DFT results

compound  symmetry  functional  mass density [g/cm3]  formation energy with respect to competing phases [meV atom⁻¹]
SrSm2S2F4  #139  r²SCAN  5.80  20